Calculated properties

| formula | space group | theory | lowest Γ-point phonon frequency excluding acoustic modes (imaginary reported as negative) [cm^-1] |
|---|---|---|---|
| TiCuSn4 | P4/mcc | MACE-MPA-0 (machine-learned potential) | 53.52 |
| Ca3Ag2F8 | P2/m | PBEsol | 30.83 |